## SiMe3(OH) adsorbed on Si(100)-(2×1), with one OH and one H on each dimer, and every OH on the same side of the row, coverage 0.85 per nm², intact
RPBE-D3//r2SCAN+rVV10 results
remark: not checked against measurements
adsorption energy (negative if bound): -0.75 eV

## the aqueous oxidation of the Ge-H bond of GeF3-H by HO2⁻, 3 further explicit waters, etchant at 1 mol/L, multistep oxidation
r2SCAN-D4/SMD//B3LYP-D4 results
remark: this method missed its lab check
Gibbs free energy of the fourth transition state (2 H transfers) relative to the separated reactants at 25 °C: -31.1 kJ/mol
ΔG(separated reactants → adduct Int4) at 25 °C: -32.9 kJ/mol
Gibbs energy of the fifth transition state relative to the separated reactants (H-O forms, Ge-H breaks and O-O breaks, 25 °C): -10.2 kJ/mol
Gibbs free energy of the product complex relative to the separated reactants at 25 °C: -459.5 kJ/mol

## MgCp2 adsorbed on a free monolayer of MoS2, with one top S in 16 missing, coverage 0.72 per nm², intact
r2SCAN+rVV10 results
distortion energy of the surface on adsorption: 0.00 eV
ΔE$_{def}$ of the adsorbate: 0.00 eV
interaction energy between the deformed adsorbate and the deformed surface: -0.55 eV
nonlocal dispersion contribution to the adsorption energy: -0.44 eV

## CaAl$_{2}$ (No. 227), interstitial Al, in an open site, not as a dumbbell, lowest such form found
RPBE + dilute-defect thermodynamics results
remark: not checked against measurements
apparent activation energy of defect formation at 300 °C in the perfectly stoichiometric compound: 2.77 eV
E$_{f}$^eff (300 °C, 0.2 at.% excess Al): 2.37 eV
E$_{f}$^eff (300 °C, 0.2 at.% excess Ca): 3.33 eV

## zero-bias MIM junction of FE Hf$_{0.5}$Zr$_{0.5}$O$_{2}$(001) (Pca2_1) with Mo(110) on both sides, 8 cation planes thick, ordered alloy, bcc Mo strained to fit the film, abrupt single-domain model, polarization counted from cubic fluorite, with 1 O added for each outermost cation at its top interface, polarized away from the top interface
RPBE on r2SCAN+rVV10 geometries results
remark: not checked against measurements
electric field across the film thickness (negative when opposing the polarisation): -2.8 MV/cm

## bare WC(0001), ending in W versus methylated amorphous SiO2 (a model of SiOCH), with 2.8 Si-CH3 and 1.4 OH per nm², initial uptake of bis(ethylcyclopentadienyl)ruthenium with no inhibitor, precursor at 10 Pa
transition-state theory on optB88-vdW//r2SCAN+rVV10 (no better than guessing on published processes) results
remark: r2SCAN+rVV10 missed its lab check on sticking probabilities; first steps on ideal surfaces, not a film's selectivity; one patch of a glass that a learned potential made; the limits are for a further step that takes 1 s or no time; the slab may have a lower form; this approach missed its lab check on selectivity; uptake on SiOCH may be too high; uptake on WC(0001) may be too high
lower bound of log10 of the WC(0001)-to-SiOCH uptake-rate ratio at 150 °C: 14.4
upper bound on log10(r_WC(0001)/r_SiOCH) at 150 °C: 18.1

## transfer of one hydrogen atom from adsorbed PH$_{2}$ to the Mo/N-terminated β-Mo$_{2}$N(001) surface to leave adsorbed PH
r2SCAN+rVV10//rev-vdW-DF2 results
remark: the same calculation in rev-vdW-DF2 missed its lab check; the saddle is mainly another motion than the bond's breaking
activation barrier relative to the adsorbed reactant: 0.03 eV

## *CH$_{3}$NC + *O → *CH$_{2}$NC + *OH on Mo(110)
harmonic transition-state theory on optB88-vdW//rev-vdW-DF2 results
remark: the same calculation in rev-vdW-DF2 missed its lab check on barriers
log10(k$_{f}$/s⁻¹) at 200 °C, per site at unit coverages: -5.2
log10(k$_{f}$/s⁻¹) at 300 °C, per site at unit coverages: -2.1
log10(k$_{f}$/s⁻¹) at 400 °C, per site at unit coverages: 0.1
log10 k$_{b}$ (s⁻¹ per site, unit coverages) at 300 °C: 8.5